Simulation summary

* Sc2Hg2Au2TeS5 (P1, triclinic): HISS cell volume per atom 26.1 A^3/atom
* BiLaNa2TeS3 (Pm, monoclinic), +1% uniaxial strain along [001]: r2SCAN meta-GGA cell volume per atom 27.1 A^3/atom
* InPt (R-3m, rhombohedral): DFT (PBEsol) cell volume per atom 17.4 A^3/atom
* GaAu2Sb (R-3m, rhombohedral): HSE06 hybrid DFT cell volume per atom 20.9 A^3/atom